First-principles data

| crystal | symmetry | system | functional | remark | heat of formation [eV per atom] |
|---|---|---|---|---|---|
| CrIr₃ | Pm-3m | - | r2SCAN | - | -0.25 |
| Pt₄PdAu | P4/mmm | - | PET-MAD-S 1.6 (machine-learned potential) | - | 0.00 |
| Hf₂PtAu | P2₁/m | - | r2SCAN | - | -0.88 |
| Sc₃As₂Se | Immm | - | r2SCAN | - | -1.75 |
| Nb₁₂TaMo₃ | Amm2 | - | PET-OMAD-S (machine-learned potential) | - | -0.04 |
| Cd4HgSe2Te3 | R3m | - | r2SCAN+D3(BJ) | doubtful: it includes the strain energy of another functional's geometry | -0.51 |
| HfZr₂O | C2 | - | MACE-MPA-0 (machine-learned potential) | - | -1.43 |
| CaZn₂Sb₂ | Amm2 | - | PET-OMat-S (machine-learned potential) | - | -0.38 |
| BaBePH | P3m1 | - | r2SCAN+D4 | - | -0.83 |
| Pt₅Ag₃ | Cmmm | - | r2SCAN | - | 0.01 |
| Ba₂SrCaO₄ | P4/mmm | - | rSCAN | - | -2.83 |
| AsSeCl | P21/m | sheet, 1 layer | MS2 | doubtful: it includes the strain energy of another functional's geometry | -0.36 |
| LaYMg₅Cd | P4/mmm | - | r2SCAN | - | -0.15 |
| LiMgWPd9 | I4/mmm | - | r2SCAN | - | -0.27 |
| Ti₆CuTe₂ | P-62m | - | vdW-DF2 | doubtful: it includes the strain energy of another functional's geometry | -0.13 |
| MgAg2Zn | Fm-3m | - | MACE-MPA-0 (machine-learned potential) | - | -0.16 |
| BaAg2VS4 | I222 | - | r2SCAN | doubtful: it includes the strain energy of another functional's geometry | -1.06 |
| RhCo4 | R-3m | - | PET-OMat-S (machine-learned potential) | - | 0.07 |
| Ca2MgSe3 | Immm | - | PBEsol | - | -1.76 |
| DyNi₂Si₂ | I4/mmm | - | r2SCAN | - | -0.82 |
| Mg₂Y₃ | P4/mmm | - | r2SCAN | - | -0.09 |
| Ni₈Cu | I4/mmm | - | r2SCAN | - | 0.03 |
| KPtF₆ (potassium hexafluoroplatinate(V)) | R-3m | - | r2SCAN | - | -1.92 |
| InSbO₃ | R3m | - | r2SCAN | doubtful: it includes the strain energy of another functional's geometry | -1.60 |